tungsten(IV) selenide (WSe$_2$), W knock-on, 2H polytype, bonded to 6 Se, 150-atom cell at 0 K, at r2SCAN+rVV10's lattice, kicked about 3° off the line of one of its bonds, towards that neighbour, 3° from pointing at a bonded neighbour, 131° from the c axis, on a line that passes 0.1 Å from the Se atom 2.5 Å ahead, one trajectory after a recoil of 17.2 eV by HSE06 on r²SCAN geometries (remark: not checked against measurements) → energy stored in the relaxed damage 6.80 eV